{"compound": "Zn5NaS5I", "space_group": "Pca2_1", "method": "r2SCAN+rVV10", "density [g/cm3]": 4.04, "energy above the lowest-energy combination of other phases [meV/atom]": 37, "cohesion energy [eV per atom]": 3.21}
{"compound": "Mn8Si", "space_group": "Fmm2", "method": "DFT-r2SCAN", "net magnetic moment μ [Bohr magnetons per atom]": 0.6}
{"compound": "Cd7Pt3", "space_group": "Imm2", "system": "compare: mixture", "method": "BEEF-vdW against the same mixture relaxed again", "formation energy from competing phases (BEEF-vdW) [meV/atom]": 40}
{"compound": "Hf17Ge18", "space_group": "P2_1", "method": "DFT-r2SCAN", "shear modulus μ [GPa]": 65, "Young's modulus E [GPa]": 167}